Simulation summary

gaseous Zr(MeCp)2(OMe)⁻, singlet, anion of: methoxobis(methylcyclopentadienyl)zirconium
functional: PBE0-D3(BJ)//ωB97X-D3(BJ)
remark: more diffuse functions might bind the anion more
electronic energy of the triplet relative to the singlet: 0.22 eV

H-for-O substitution in the amorphous Al2O3 layer of an Mo(110)-electrode stack, interface #1, 0.9 Å from the electrode's outermost atomic layer, first shell of 1 Al and 3 Mo, 8.9×10¹³/cm²
functional: LAK
remark: one site in one model; the defect moves or rebonds away from this site; includes a wider rearrangement of the stack; not checked against measurements
formation energy at the electrode's Fermi level (against H2 molecules and O2 molecules): 3.86 eV

D513 Ni2Al3(11-20) with a flat, clean surface, primitive surface cell
functional: LAK + Boltzmann transport
remark: the same calculation in r2SCAN missed its lab check on pure metals
diffuseness 1 - p of electron scattering (share of drift momentum lost, 0 if specular): 0.070
added resistivity times thickness per surface of a thick film (averaged over current directions): 2.22 μΩ cm nm
added resistivity times thickness per surface of a thick film (current along [0001]): 2.08 μΩ cm nm
added resistivity times thickness per surface of a thick film (current along [1-100]): 2.38 μΩ cm nm
diffuseness 1 - p of electron scattering (share of drift momentum lost, 0 if specular) (before relaxation): 0.078
added resistivity times thickness per surface of a thick film (if it were fully diffuse): 31.60 μΩ cm nm

P42/nmc-phase ZrO2 (tetragonal), on a (001) polar-phase template at 0% epitaxial strain, each phase in its own minimum-energy orientation
functional: DFT (LDA)
remark: not checked against measurements
mean optical permittivity: 5.55

Cl at the coincidence interface of Cu(111) with Ti(0001), one solute atom per 0.66 nm², matched at 4:3 surface cells, rotated by 30°, Ti strained by -0.6% and -0.6%
functional: RPBE
remark: the same calculation in r2SCAN missed its lab check; an idealized interface, with no sites tried inside the Ti; a lower, rearranged form isn't counted; the conductor would break within itself first
Rice-Wang change in the work of separation per solute atom (negative if embrittling) (solute on the Ti fracture surface): -3.82 eV

Mo(321) with adsorbed MoOCl3
functional: rev-vdW-DF2
remark: some starts fell apart, so it may be short-lived
zero-point energy change on adsorption: 0.02 eV
net Bader charge on the adsorbate: -1.92 e
work function change on adsorption (one adsorbate per 1.11 nm²): 0.18 eV
highest harmonic wavenumber of the adsorbate: 511 cm-1

oxygen-doped GaAs (F-43m) with a dopant concentration of 6.9×10²⁰ atoms/cm³ (3.12% of the arsenic replaced), periodically repeated neutral dopants, lattice constants fixed at the undoped r2SCAN values, no SOC
functional: TASK on r2SCAN geometries
remark: not checked against measurements; its carriers are neither clearly free nor bound
shift of the valence band edge on doping (aligned at the host's cores): -0.079 eV
spectral weight kept by the valence band edge: 92 %
share of the valence band edge on O: 1.1 %

alpha-Al2O3 (R-3c), Mg on Al's site, in its lowest form at each charge
functional: DD-r2SCAN
remark: the supercell may bias an open shell's anisotropy; not checked against measurements
lowest principal value of the elastic dipole (positive if it expands the crystal) (charge +1, Fermi level at the valence band top): 6.9 eV
middle principal value of the elastic dipole (positive if it expands the crystal) (charge +1, Fermi level at the valence band top): 11.5 eV
highest principal value of the elastic dipole (positive if it expands the crystal) (charge +1, Fermi level at the valence band top): 19.2 eV

gaseous As(tBu)Cl2, name: (tert-butyl)dichloroarsine
functional: ωB97M-V//ωB97X-D3(BJ)
vertical ionization energy: 9.31 eV

formation of MoN* and I* from MoNI* on the Mo/N-terminated β-Mo2N(001) slab
functional: harmonic transition-state theory on RPBE//rev-vdW-DF2
log10 of the forward rate constant in s⁻¹ (200 °C): 8.3
log10 of the forward rate constant in s⁻¹ (300 °C): 9.2
log10 of the forward rate constant in s⁻¹ (400 °C): 9.9
log10 of the backward rate constant in s⁻¹ (300 °C, per site at unit coverages): 13.1

the gas-phase dissociative electron attachment e⁻ + Ta(NtBu)(NEt2)2 → Ta(NtBu)(NEt2)⁻ + NEt2
functional: ωB97M-V//ωB97X-D3(BJ)
remark: not checked against measurements
thermochemical threshold energy at 0 K: 3.27 eV

additional gallium atom in the amorphous Ta4N5 matrix, optimized from starting points in the largest free-volume pockets, avg. over sites
functional: DFT-r2SCAN
remark: not checked against measurements; a learned potential made the glass; the glass settled further at some sites
solution energy (against bulk Ga): 1.26 eV